DFT results

When InB4NAs4 (R3m) (-1.2% biaxial strain in the (10-10) plane) is calculated with r2SCAN meta-GGA, the energy relative to the unstrained cell is 4.351 meV/atom and the mean in-plane stress, positive in tension is -4.189 GPa.
We ran EAM (force field) on Ta₃WCo₂ (Fmm2) (biaxially strained by -1.5% in the (001) plane) and found that its energy relative to the unstrained cell is 6.875 meV/atom and its mean in-plane stress, positive in tension is -4.893 GPa.